Computed values

- Au2CuAgIn8 in I4/mmm: r2SCAN+SOC heat of formation -0.20 eV per atom
- W₂IrNiCu₂Al₂ in P4̄m2: HSE06 (remark: doubtful: it includes the strain energy of another functional's geometry) heat of formation 0.02 eV per atom
- MgLiCuZn in F4̄3m: PET-MAD-S 1.6 (machine-learned potential) heat of formation -0.05 eV per atom
- MnZnSn in P4/nmm: LDA (remark: not the ground state; doubtful: it includes the strain energy of another functional's geometry) heat of formation 0.19 eV per atom
- SrZnC₂O₆ in R3̄: HSE06 heat of formation -1.94 eV per atom
- MgBePb2P4 in I-4: WC (remark: doubtful: it includes the strain energy of another functional's geometry) heat of formation -0.06 eV per atom
- In₃Ga₃P₅As in P3m1: HSE06 (remark: doubtful: it includes the strain energy of another functional's geometry) heat of formation -0.37 eV per atom
- CdIn₂S₂Se₂ in C2: r2SCAN+D3(BJ) heat of formation -0.78 eV per atom